PBE gives AlCu in No. 221 an electronic density of states near the Fermi level (within about 0.2 eV) of 0.339 states/eV per atom and a mean magnitude of the group velocity on the Fermi surface of 8.909 10⁵ m/s.
vdW-DF-cx predicts that PbHgTe2 in No. 166 (at 1 GPa) has an electronic density of states near the Fermi level (within about 0.2 eV) of 0.302 states/eV per atom and a mean magnitude of the group velocity on the Fermi surface of 6.316 10⁵ m/s.
PBEsol gives LiCuF2 in No. 123 (remark: doubtful) an electronic density of states near the Fermi level (within about 0.2 eV) of 0.177 states/eV per atom.
rVV10 gives Pb2Ge2Se3Te3 in No. 8 (+3% biaxial strain in the (001) plane, other dimensions held) an electronic density of states near the Fermi level (within about 0.2 eV) of 0.665 states/eV per atom, a total energy per atom referenced to zero strain of 13.78 meV per atom and a ⟨σ∥⟩ (tension positive) of 2.247 GPa.
PBEsol predicts that NiFe in No. 187 (-1.6% uniaxial strain along [1-100]) (remark: doubtful) has an electronic density of states near the Fermi level (within about 0.2 eV) of 0.881 states/eV per atom.
r²SCAN+rVV10 gives WSnS3Se in No. 156 (+2% biaxial strain in the (0001) plane) an electronic density of states near the Fermi level (within about 0.2 eV) of 0.206 states/eV per atom.
LAK gives Ti4Mo2BN in P-3m1 (on the lattice of Zr4Mo2BN) an electronic density of states near the Fermi level (within about 0.2 eV) of 1.187 states/eV per atom.
PBE gives Cd2ZnTe3 in No. 164 (on the lattice of Pb2ZnTe3) an electronic density of states near the Fermi level (within about 0.2 eV) of 0.523 states/eV per atom.